ordered Sn0.5Si0.5C (R3m, #160); PET-OMAD-S (machine-learned potential); GH: 107.3 GPa; VRH-averaged elastic modulus E: 264.1 GPa
Al3GaIn2NP5 (P31m, #157); SevenNet-0 (machine-learned potential); GH: 30.31 GPa; VRH-averaged elastic modulus E: 80.73 GPa; second-order elastic constant C11: 121.9 GPa; second-order elastic constant C12: 64.19 GPa; second-order elastic constant C13: 54.07 GPa; second-order elastic constant C33: 131.9 GPa
Mn2FeCo (Immm); MEAM (force field); GH: 51.43 GPa; VRH-averaged elastic modulus E: 140.2 GPa; Poisson's ratio (Hill): 0.363; longitudinal wave speed cL in a polycrystal: 5.496 km/s; polycrystalline transverse sound velocity: 2.550 km/s; elastic-constant Debye temperature TD: 375.7 K
PbSiGe2 (Cm); PET-OMAD-S (machine-learned potential); GH: 26.05 GPa; VRH-averaged elastic modulus E: 67.36 GPa; highest Gamma-point phonon wavenumber of the calculated cell: 365.2 cm⁻¹
HfSnO4 (C2/m); DFT (PBE); GH: 46.22 GPa; VRH-averaged elastic modulus E: 126.5 GPa; Poisson's ratio (Hill): 0.368; longitudinal wave speed cL in a polycrystal: 5.632 km/s; polycrystalline transverse sound velocity: 2.572 km/s; elastic-constant Debye temperature TD: 355.5 K
As4BiP2Pd8SbSr4 (I4mm, #107); MACE-MPA-0 (machine-learned potential); GH: 21.35 GPa; VRH-averaged elastic modulus E: 58.06 GPa; highest Gamma-point phonon wavenumber of the calculated cell: 233.1 cm⁻¹; mixing energy relative to Sr2Pd4As2SbP and Sr2Pd4As2BiP in the P4mm structure: 0.545 meV per atom; Poisson's ratio (Hill): 0.360; longitudinal wave speed cL in a polycrystal: 3.609 km/s
In5Ta6 (P63/mmc, #194); SevenNet-0 (machine-learned potential); GH: 30.05 GPa; VRH-averaged elastic modulus E: 83.37 GPa; second-order elastic constant C11: 165.6 GPa; second-order elastic constant C12: 100.7 GPa; second-order elastic constant C13: 94.22 GPa; second-order elastic constant C33: 204.4 GPa
In2GaAl3P3As3 (Cm); PET-OMAD-S+D3(BJ) (machine-learned potential); GH: 33.80 GPa; VRH-averaged elastic modulus E: 87.86 GPa; highest Gamma-point phonon wavenumber of the calculated cell: 428.0 cm⁻¹; mixing energy relative to GaAlPAs and InAlPAs in the R3m structure: -3.762 meV per atom; Poisson's ratio (Hill): 0.300; Vickers hardness predicted by an empirical model: 5.104 GPa
Rb2KTaO8 (I-42m); DFT (PBEsol); GH: 13.48 GPa; VRH-averaged elastic modulus E: 35.52 GPa; second-order elastic constant C11: 78.36 GPa; second-order elastic constant C12: 20.18 GPa; second-order elastic constant C13: 17.00 GPa; second-order elastic constant C33: 41.05 GPa
InSn3 (I4/mmm, #139); MACE-MPA-0 (machine-learned potential) (remark: doubtful: it relaxed to a cell whose proportions differ from the given one's by over 8%); GH: 6.53 GPa; VRH-averaged elastic modulus E: 18.66 GPa; highest Gamma-point phonon wavenumber of the calculated cell: 95.78 cm⁻¹; mixing energy relative to In and Sn in the I4/mmm structure: -3.959 meV per atom; Poisson's ratio (Hill): 0.428
Ir6Pt (R-3m, #166); PET-MAD-S 1.6 (machine-learned potential); GH: 161.2 GPa; VRH-averaged elastic modulus E: 403.4 GPa; second-order elastic constant C11: 507.6 GPa; second-order elastic constant C12: 166.1 GPa; second-order elastic constant C13: 142.9 GPa; second-order elastic constant C33: 515.0 GPa
MnCo (P4/mmm); PET-OMat-S (machine-learned potential); GH: 121.7 GPa; VRH-averaged elastic modulus E: 290.0 GPa; Poisson's ratio (Hill): 0.191; longitudinal wave speed cL in a polycrystal: 5.998 km/s; polycrystalline transverse sound velocity: 3.706 km/s; elastic-constant Debye temperature TD: 552.8 K